Calculated properties

B4 ZnO, substitutional vanadium on the Zn site, charge +1, spin 1, about C3v symmetry, nucleus: O with 1 V at 1.91 Å and 3 Zn at 2.02 to 2.04 Å, 1.91 Å from the atom with the most spin, mean of 3 alike; DD-PBE0 on HSE06 geometries; ¹⁷O isotropic hyperfine coupling constant 2.82 MHz; anisotropic part b of the ¹⁷O hyperfine interaction (A∥ = a_iso + 2b) 1.93 MHz; ¹⁷O quadrupole coupling constant -0.36 MHz; ∫(ρ↑ − ρ↓) dV over the atom's Voronoi cell 0.029 electrons
MoF₆/SiH₂Cl₂ thermal ALD of Mo₅Si₃ (MoF₆ dosed first) on Si-terminated Mo₅Si₃(110), doses: 10 Pa for 2 s then 100 Pa for 10 s, with 5 s purges; a mean-field microkinetic model on rev-vdW-DF2 (worse than guessing on published processes) (remark: this model missed its lab check; some by-products' volatility is assumed; whether it grows is reversed if a metal atom can join or leave the film with one halogen; saturation is unsure, as dense layers rebuild the surface; no growth of Mo5Si3; that may be false, as this functional puts deposition too far uphill); net growth per cycle (GPC) of Mo at 100 °C 0.00 atoms/nm²; net growth per cycle (GPC) of Si at 100 °C 0.00 atoms/nm²; net growth per cycle (GPC) of Mo at 200 °C 0.00 atoms/nm²; net growth per cycle (GPC) of Si at 200 °C 0.00 atoms/nm²
clean m-ZrO₂(1̄11), C atom (bonded to 3 H and N; C-N 1.46 Å; one of 7 alike) of intact adsorbed Ti(NMe2)4, coverage 0.75 per nm²; HSE06 ΔSCF on r²SCAN+rVV10 geometries (remark: its lab check passed, but had no case like this); C 1s binding energy (referenced to the vacuum level of the adsorbate-free surface, calibrated to one measured line) 290.33 eV
amorphous In-Ga-Zn oxide (In:Ga:Zn = 2:3:1), O atom (bonded to 1 In, 1 Ga and 1 Zn; 2.75 Å from the defect) at an O vacancy with one H 2.5 Å away (charge -1; as H on metal; the missing O was bonded to 2 In, 1 Ga and 1 Zn; the metals nearest to the vacant site are In at 1.6 Å, Ga at 1.7 Å, Zn at 2.3 Å, In at 2.6 Å and In at 3.5 Å); HSE06 on r²SCAN geometries (remark: such values missed their lab check; a learned potential made the glass; metals trap two of the electrons, and in HSE06 such forms are almost never as stable as charge +1); nuclear quadrupole coupling constant C_Q of ¹⁷O 5.27 MHz
shorted metal-ferroelectric-metal structure of Pca2_1 ZrO₂(111) with Ru(0001) as top and bottom electrodes, 6 cation planes thick, hcp Ru strained to fit the film, abrupt single-domain model, polarization counted from cubic fluorite, with 1 O added for each outermost cation at its top interface, polarized away from the top interface; r²SCAN+rVV10 (remark: not checked against measurements); bulk-normalized out-of-plane polarization at the film's midplane 73 %
bare Rh(111), surface Rh atom (bonded to H and 9 Rh; level with the adsorbate-free surface's top heavy atom; one of 3 alike) beside reacted HI (split into I (on Rh) and H (on Rh)), coverage 1.01 per nm²; r²SCAN on r²SCAN+rVV10 geometries (remark: other products may be lower); Bader effective charge of rhodium in the ground state 0.00 e; Bader charge of Rh with the core hole (hole charge included) -0.12 e; range (max − min) of Rh 3d5/2 shifts over like atoms in the initial-state approximation 0.07 eV
the reaction Cu(P(CH3)3)(acac)(g) + 7/4 O2(g) → Cu(s) + CH3C(O)CHCO(g) + P(CH3)3(g) + CO2(g) + 3/2 H2O(g), acac: acetylacetonate; ωB97M-V with measured sublimation enthalpies (remark: this method missed its lab check); ΔH_rxn(298 K) -6.18 eV
a-InZnO (In:Zn = 2:1), In atom (with a share of the trapped electrons; neighbours O at 2.12, 2.15, 2.18 and 2.20 Å; nearest metal In at 2.77 Å; 4.55 Å from the defect) at interstitial H (charge -1; as a hydroxyl; nearest metals In at 2.5 Å, Zn at 2.5 Å, In at 2.6 Å, In at 2.7 Å and In at 3.0 Å); LAK ΔSCF on r²SCAN geometries (remark: not checked against measurements; a learned potential made the glass; it may ionize in a larger cell; metals trap two of the electrons, and in HSE06 such forms are almost never as stable as charge +1; without the cell's charged background, about 0.2 eV higher per unit of positive charge); ΔE_B(In 3d) with respect to the pristine-film In average -0.58 eV
amorphous phase of In-Ga-Zn-O with 1:2:1 cation stoichiometry, H atom (of a hydroxyl; nearest O at 0.989 and 1.75 Å; its O has Ga at 1.84 Å (which has 4 O), Zn at 2.11 Å (5 O)) at an O vacancy holding two H (charge +2; as one H on metal and a hydroxyl; the missing O was bonded to 2 Ga and 1 Zn; nearest metals Ga at 1.7 Å, Zn at 2.1 Å, Ga at 2.9 Å, Ga at 3.1 Å and Zn at 3.3 Å); HSE06 on r²SCAN geometries (remark: such values missed their lab check, which had only other elements; a learned potential made the glass; includes a lasting rearrangement of the glass); C_Q(²H) 0.219 MHz; EFG tensor asymmetry 0.12
amorphous Ga-Zn oxide (Ga:Zn = 2:1), Ga atom (with a share of the trapped electrons; neighbours O at 1.94, 1.94 and 2.23 Å; H at 1.76 Å; nearest metal Ga at 2.50 Å; 1.74 Å from the defect) at an O vacancy with one H 3.0 Å away (charge -1; as H on metal; the missing O was bonded to 2 Ga and 2 Zn; the metals nearest to the vacant site are Ga at 1.1 Å, Ga at 1.7 Å, Zn at 2.5 Å, Ga at 3.2 Å and Zn at 3.4 Å); r2SCAN (remark: such values missed their lab check; a learned potential made the glass; metals trap two of the electrons; includes a lasting rearrangement of the glass; the sign means little, as η is near 1); ⁷¹Ga quadrupolar coupling constant C_Q -17.5 MHz; EFG tensor asymmetry 0.91
rupture of the silicon–oxygen bond of the low-k organosilicate model compound Si(CH₃)(OH)₂-OSiH₃ by the F⁻ anion in an aqueous medium, 1 further explicit water, etchant at 1 mol/L, associative path; ωB97M-V/SMD//B3LYP-D4 (remark: this method missed its lab check; with so few waters the separated reactants lie too high, so the etchant seems too reactive); free energy of the pre-reaction complex with respect to the isolated reactants at 25 °C -15.6 kJ mol⁻¹; relative Gibbs energy of TS1 (Si-F formation, 25 °C, separated reactants taken as zero) 10.9 kJ mol⁻¹; free energy ΔG of the reaction intermediate referenced to infinitely separated reactants (adduct, 25 °C) 1.8 kJ mol⁻¹; ΔG‡(TS2) with respect to the separated reactants for Si–O bond scission at 25 °C 23.9 kJ mol⁻¹; free energy of the product complex with respect to the isolated reactants at 25 °C -0.6 kJ mol⁻¹
the reaction Si2H6* + Br* → SiH3SiH2* + HBr* on Si/Ti-terminated C54-TiSi2(131) (axes a < b < c); RPBE//rev-vdW-DF2 (remark: not checked against measurements; an adsorbate has partly split); ΔE_rxn (species adsorbed separately) 1.08 eV
Sc-doped antipolar orthorhombic Pbca Hf₀.₅Zr₀.₅O₂ with 12.5% Sc on the cation sites and 3.12% charge-compensating O vacancies on the O sites, clamped to the polar phase's (001) plane at 0% biaxial strain, in its own lowest orientation, one quasi-random Hf14Zr14Sc4O62 cell; LDA (remark: not checked against measurements); shortest lattice parameter of the pseudocubic cell 5.006 Å; intermediate axis length of the pseudocubic unit cell 5.034 Å; longest cell edge in the pseudocubic setting 5.142 Å
amorphous phase of In-Ga-Zn-O with 3:2:1 cation stoichiometry, O atom (bonded to 3 In, 1 Ga and 1 Zn at 2.07 to 2.43 Å), defect-free, quenched sample 5; r²SCAN with semicore states (remark: such values missed their lab check; a learned potential made the glass); nuclear quadrupole coupling constant C_Q of ¹⁷O 1.42 MHz
reaction Ir(hfac)* + H* → Ir* + Hhfac* on Ir(111), Hhfac: hexafluoroacetylacetone (enol), hfac: hexafluoroacetylacetonate; RPBE//rev-vdW-DF2 (remark: this method puts whole depositions too far uphill); ΔE_rxn (species adsorbed separately) 1.83 eV
[Au(CH₂N₅)(OH)]⁻ dissolved in water, linear, singlet, ligand bound by 1 ring N; ligand, in any protonation state: 5-aminotetrazolate; B3LYP-D4/C-PCM with no outer waters; O–H bond length for the most positively charged H 0.969 Å; ZPE 171.0 kJ mol⁻¹; CN of Au 2
alpha-quartz GeO2 [P3121], Mg on Ge's site, charge -1, spin 1/2, about C2 symmetry, nucleus: Ge with 4 O at 1.74 to 1.76 Å, 1.74 Å from the atom with the most spin, mean of 2 alike; DD-PBE0 on HSE06 geometries (remark: the isotropic part lacks core polarization); isotropic component of the germanium-73 hyperfine tensor 15.9 MHz; ⁷³Ge dipolar hyperfine constant T (A∥ = a_iso + 2T) -0.24 MHz
amorphous phase of In-Ga-Zn-O with 1:4:1 cation stoichiometry, O atom (bonded to 2 Ga and 1 Zn; 2.67 Å from the defect) at interstitial H (charge -1; as H on metal; nearest metals Ga at 1.6 Å, Zn at 1.8 Å, Ga at 2.8 Å, Ga at 2.9 Å and In at 3.1 Å); LAK on r²SCAN geometries (remark: such values missed their lab check; a learned potential made the glass; usually not the lowest form at this charge; includes a lasting rearrangement of the glass); nuclear quadrupole coupling constant C_Q of ¹⁷O 6.00 MHz
transition state of the gas-phase reaction Mo(cyclo[CH2CHCHCHCHCHCH])(CO)2 + Si(OH)3(Si(OH)3) → Mo(cyclo[CH2CHCHCHCHCHCH])(Si(OH)3)2(CO)2, singlet path; second reactant: a molecular model of an oxygen vacancy, which is an Si-Si bond; surface modeled: silica; ωB97X-D3(BJ) (remark: another of the model's groups binds in the highest saddle, which may lie too low); imaginary frequency magnitude 158 cm⁻¹; Mo···O separation in the additional bonding contact between the reactants 2.57 Å; Mo–O Mayer BO (additional inter-reactant bond) 0.20; sum of Hirshfeld atomic charges Σq over the fragment from reactant 1 0.06 e
the reaction Al(acac)(CH3)* → Al(CH3)* + acac* on Al/Cu-terminated θ-CuAl2(101), acac: acetylacetonate; rev-vdW-DF2 (remark: a much lower path may exist; DFT didn't follow the whole path); Al-O bond length in the transition state (breaking bond) 2.53 Å; magnitude of the imaginary frequency at the transition state in the rigid-slab approximation 134 cm⁻¹; net Bader charge on the adsorbate in the activated complex -0.51 e; ZPE(TS) − ZPE(reactant state) -0.04 eV
bare amorphous Al2O3, surface Al atom (bonded to 3 O, and to Cl of the adsorbate; 0.1 Å below the adsorbate-free surface's top heavy atom) beside reacted BCl3 (split into BCl2 (on Al and O) and Cl (on Al)), coverage 0.90 per nm²; r²SCAN on r²SCAN+rVV10 geometries (remark: one small patch, and a learned potential made the glass; other products may be lower); Bader effective charge of aluminum in the ground state 2.46 e; Bader charge of Al with the core hole (hole charge included) 2.87 e
cubic ZrAl₃ [Pm3̄m, No. 221], Oᵢ-V_Zr; r2SCAN; relaxation volume V_rel calculated with a supercell of 216 lattice sites 2.1 Å³; d_min(defect–Al) 1.78 Å; distance from the O defect atom to the center of the vacant site 1.91 Å; Q_Bader(O), defect atom -1.85 e
ZnO (P63mc) with Nb on 1.39% of the Zn sites (5.9×10²⁰ cm⁻³), periodic array of neutral dopants, at the undoped r2SCAN lattice, site symmetry m, no spin-orbit coupling; LAK on r²SCAN geometries (remark: not checked against measurements; another form is close in energy, and other methods may prefer it); mean energy of the fourth-lowest majority-spin Nb d level in the conduction band (above the valence band edge) 4.33 eV; bottom of the fourth-lowest majority-spin Nb d level in the conduction band (above the valence band edge) 4.02 eV; top of the fourth-lowest majority-spin Nb d level in the conduction band (above the valence band edge) 4.75 eV; filling of the fourth-lowest majority-spin Nb d level in the conduction band 0.0 %; share on Nb of the fourth-lowest majority-spin Nb d level in the conduction band 46 %
OH-terminated α-cristobalite SiO₂(101) bearing 4.9 single Si–OH groups per square nanometer, V atom (in Cl2H2NV; bonded to N and 2 Cl, and to O of the surface) of the adsorbed product of the step O-VCl3* + NH3 → O-VCl2(NH2)* + HCl (earlier: VCl4 binds at O-H and loses Cl as HCl), coverage 0.61 per nm²; HSE06 ΔSCF on r²SCAN+rVV10 geometries (remark: its lab check passed, but had no case like this; its calibration, in a metal, may not carry over; the product may have lower forms; less sure, as electrons probably drifted into a level that the hole pulls down; about the mean of a spin-split line; less sure for a transition metal in a compound); V 2p3/2 binding energy (referenced to the vacuum level of the adsorbate-free surface, calibrated to one measured line) 521.87 eV